DFT results

| compound | case | method | remark | result |
|---|---|---|---|---|
| transfer of one hydrogen atom from HCOOH* to the surface, leaving HCOO*, on Ru(0001) initially covered with 1.3 Cp rings/nm² | surface cell area 1.59 nm² | harmonic transition-state theory on RPBE//rev-vdW-DF2 | any barrier to entering the layer is left out | log10 γ (reaction probability per gas-phase collision with the surface, no blocking by the layer, 300 °C) -4.0 |
| CH3CH2I* → CH2CH2I* + H* on Mo(110) precovered with 10.7 F/nm² | surface cell area 1.12 nm² | harmonic transition-state theory on RPBE//rev-vdW-DF2 | the layer has a lower arrangement that the search missed; the barrier may be too high, as the path starts above the reactants' lowest state; the layer rearranges into a higher form than its reference, and a lower one may exist; any barrier to entering the layer is left out | log10 γ (reaction probability per gas-phase collision with the surface, no blocking by the layer, 300 °C) -14.9 |
| reaction Rh(C2H4)2(acac)* → Rh(C2H4)2* + acac* on Rh(111) precovered with 10.2 Si per nm² | 1.57 nm² cell, acac: acetylacetonate | harmonic transition-state theory on RPBE//rev-vdW-DF2 | the saddle has no imaginary mode on a rigid slab; the surface itself rearranges; may be too fast, as any rise to the separated fragments isn't counted | log10 of the reactive sticking coefficient at 300 °C 0.0 |